DFT results

CsClF (space group I4/mmm) was studied in PBEsol, where its ΔHf equals -1.9 eV/atom.

Within BLYP, TaNbWMo3 (space group Pm) is found to have a N(E) within ~0.2 eV of EF of 0.532 states/eV per atom.

Y2NiMg (space group P4/mmm) (fixed Y2NiZn cell) was studied in r2SCAN (remark: doubtful), where its average vF equals 4.149 10⁵ m/s.

Within MACE-MPA-0 (machine-learned potential), Y2CuZn (space group P4/mmm) is found to have a bulk elastic modulus of 64 GPa.

Within GW (G0W0 from PBEsol), Ba2AlTaO6 (space group Fm-3m) (at 15 GPa) is found to have a theoretical Eg of 5.4 eV.

Within LDA, rock-salt MgS (space group Fm-3m) is found to have a relative total energy (P42/mnm phase taken as zero) of -110.3 meV/atom.

Within r2SCAN, BaTeF6 (space group Fm-3m) is found to have a lowest ω_opt(Γ) (< 0 if imaginary) of -55.03 cm⁻¹.

Within HSE06, CaYTeSe (space group Cm) is found to have a volume per atom of 27 A^3/atom.

Ca3Sn2PbTe6 (space group C2/m) was studied in r2SCAN, where its theoretical minimum vertical band gap equals 0.670 eV.

Within vdW-DF3-opt2, Ti2TaMoNb2C6 (space group C2) is found to have a theoretical Eg of 0.0 eV.

In2S (indium(I) sulfide) (space group Cmcm) was studied in r2SCAN, where its volume per atom equals 25 A^3/atom.

Within optB86b-vdW, At2Cl (space group C2) is found to have an average electron effective mass of 0.64 m₀.